{"compound": "non-crystalline InGaZnO4", "system": "O atom (neighbours Zn at 1.94 Å (which has 3 O), Ga at 1.97 Å (5 O), Zn at 2.10 Å (5 O), In at 2.20 Å (6 O); 3.04 Å from the defect) at an O vacancy with one H 3.5 Å away (charge 0; as H on metal; the missing O was bonded to 1 In, 1 Ga and 2 Zn; the metals nearest to the vacant site are Zn at 1.6 Å, Ga at 2.1 Å, Zn at 2.2 Å, Zn at 2.2 Å and Zn at 3.6 Å)", "method": "LAK on r2SCAN geometries", "remark": "not checked against measurements; a learned potential made the glass; this form is never the stable one in HSE06", "isotropic component of the ¹⁷O hyperfine tensor [MHz]": -15.5, "¹⁷O HFC tensor principal value of least magnitude [MHz]": -8.7, "¹⁷O hyperfine tensor eigenvalue of second-largest magnitude [MHz]": -8.9, "largest-magnitude principal value of the ¹⁷O hyperfine tensor [MHz]": -28.9}
{"compound": "the reaction SiH3Cl* → SiH2Cl* + H* on Co/Si-terminated CoSi(100) precovered with 8.5 Cl per nm²", "system": "1.17 nm² cell", "method": "rev-vdW-DF2", "remark": "this method missed its lab check on clean surfaces' barriers; the surface itself rearranges; the layer rearranges into a higher form than its reference, and a lower one may exist", "reverse activation barrier from the separately adsorbed products [eV]": 0.49}